{"compound": "In₄AlP₃As₂ (11-20) surface", "space_group": "R3m", "system": "6.3 Å film", "method": "DFT-PBE", "E_vac − E_CBM [eV]": 4.54}
{"compound": "MgScPtSi", "space_group": "P63mc", "system": "(10-10) surface, 7.5 Å film", "method": "DFT-PBEsol", "mean density of states in a window of roughly ±0.2 eV centred on E_F [states/eV per atom]": 0.447}
{"compound": "NiRu₃Si₈", "space_group": "Pm-3m", "method": "DFT-r2SCAN", "cell volume per atom [Å³ per atom]": 14.4}
{"compound": "nickel trialuminide", "space_group": "Cmmm", "method": "DFT-PBEsol", "mean density of states in a window of roughly ±0.4 eV centred on E_F [states/eV per atom]": 0.426}
{"compound": "rutile germanium(IV) oxide (001) surface", "system": "7.3 Å film", "method": "PBE+D3(BJ)", "remark": "doubtful: it includes the strain energy of another functional's geometry", "surface energy σ [J/m^2]": 2.43}
{"compound": "HfPtS2Se2", "space_group": "Pm", "method": "rev-vdW-DF2", "lattice constant a [Å]": 5.923, "b lattice parameter [Å]": 3.663, "lattice constant c [Å]": 5.978, "density ρ [g cm⁻³]": 7.626, "average nearest-neighbor distance [Å]": 2.488, "β (conventional cell) [degrees]": 90.56}
{"compound": "WSSe", "space_group": "P-3m1", "system": "point defect P_S, 1 in 8", "method": "PBE+D3(BJ)", "substitution energy E_sub [eV]": 1.72}
{"compound": "ordered Ga₀.₂Al₀.₈As", "space_group": "Imm2", "method": "AM05", "calculated min. direct gap [eV]": 1.355}